nickel silicide (Ni3Si4) (No. 12), (010)-oriented surface, 7.2 Å thick film by hybrid DFT (HSE06) => density of states within about 0.2 eV of the Fermi level 0.352 states/eV per atom
AgIn3As2Se2 (No. 115), neutral arsenic vacancy, 32 atoms per supercell, pure elements as reference by SG4 => defect formation energy 2.28 eV
Pt5Ag7 intermetallic (No. 6), neutral platinum on the silver site (site 3 of 7), 36-atom supercell by TM => density of states within about 0.4 eV of the Fermi level 0.539 states/eV per atom
strontium ruthenium cobalt oxide (SrRuCoO6) (No. 149), neutral interstitial fluorine, 27 atoms per supercell, pure elements as reference by DFT (r2SCAN) (remark: doubtful) => defect formation energy -0.45 eV
beta-BeO by DFT (r2SCAN) => median energy of the optical transitions 15.11 eV
MnCu3In4 intermetallic (No. 139) by DFT-PBEsol => net moment 0.32 μB per atom
PtAgCu2 intermetallic (No. 139) by hybrid DFT (HSE06) => computed band gap 0.00 eV
WPt6Au intermetallic (No. 123) by hybrid DFT (HSE06) => density of states within about 0.4 eV of the Fermi level 0.495 states/eV per atom